1. Ru₂GeSi (Fm-3m, #225): r²SCAN energy of formation -0.41 eV/atom
2. L12 CrNi3 (Pm-3m), neutral Cr-on-Ni antisite, 32-atom cell, Cr-rich: GGA-PBEsol (remark: doubtful) defect formation energy 0.32 eV
3. beta-Nb₂C, zirconium substitutional on niobium, 1 in 18: MS1 (remark: doubtful: it includes the strain energy of another functional's geometry) substitution energy 0.14 eV
4. Zr-Cu-Al compound ZrCu₄Al (F-43m, #216): r²SCAN+SOC density of states within about 0.4 eV of the Fermi level 0.517 states/eV per atom
5. Cd₂Zn₅S₆Te (R3m, #160), neutral copper interstitial defect, 42-atom cell: r²SCAN largest shift of a host atom 0.210 Å
6. calcium lead bromide (Ca₂PbBr₆) (C2/m, #12), free-standing 2D crystal, 2 layers: r²SCAN+D3(BJ) ionization energy 7.26 eV
7. Cd₅ZnS₂Se₄ (Cm, #8), neutral selenium-on-sulfur antisite (site 2 of 2), 36-atom cell: HSE calculated widest gap near the Fermi level 1.761 eV, calculated gap between filled and empty levels 1.761 eV
8. Ca-Zn-In compound Ca₄Zn₃In (I4/mmm, #139): N12 calculated band gap 0.00 eV
9. lithium silver aluminum selenide (LiAgAl₂Se₄) (I-4, #82): BEEF-vdW calculated widest gap near the Fermi level 2.054 eV, calculated gap between filled and empty levels 2.054 eV
10. Ag2CrBr6 (R-3), sheet, 1 layer: r²SCAN+rVV10+SOC electron affinity 6.46 eV
11. cobalt palladium platinum selenide (CoPd₂PtSe₆) (R-3, #148): r²SCAN elastic constant C33 77.62 GPa, elastic constant C44 24.94 GPa, energy of mixing from CoPd3Se6 and CoPt3Se6 in the R-3 structure 33.68 meV/atom, Poisson's ratio (Hill average) 0.330, longitudinal speed of sound in a polycrystal 3.699 km/s, transverse speed of sound in a polycrystal 1.865 km/s
12. SnGe5Se12 (C2): GGA-PBEsol density 4.480 g/cm³, mean distance to the nearest neighbour 2.383 Å, lattice constant a 12.36 Å, lattice constant b 7.154 Å, lattice constant c 13.46 Å, β of the conventional cell 117.0 °
13. Pd-Ag-Ga compound Pd₈AgGa₂ (C2/m, #12), (1 1 0) surface plane, 11.4 Å film: r²SCAN-L (remark: doubtful: it includes the strain energy of another functional's geometry) surface energy 1.43 J/m2
14. Ir-Pt compound IrPt₃ (P4/nmm, #129): GGA-PBEsol density of states within about 0.2 eV of the Fermi level 1.445 states/eV per atom
15. alpha-GeTe, iron substitutional on germanium, 12.5% Fe: LDA+U (remark: doubtful: the run may have ended in a false, metastable or unconverged electronic or spin state) net spin moment of the cell 0.000 μB, largest spin moment on one atom 0.000 μB
16. chromium boride (Cr₃B₂) (P4/mbm, #127): SevenNet-l3i5 (machine-learned potential) volume 9.0 Å³/atom